DFT results

formula, system, theory, remark, shortest bond from adsorbate H to surface Si [Å]
atomic H adsorbed on Ru/Si-terminated CsCl-type RuSi(110) precovered with 14.4 Si per nm², slab cell with a surface area of 0.97 nm², rev-vdW-DF2, the surface itself rearranges, 1.51
H* on Si-terminated NiSi2(111) with Cl preadsorbed at a coverage of 5.2 nm⁻², slab cell with a surface area of 1.15 nm², rev-vdW-DF2, -, 1.50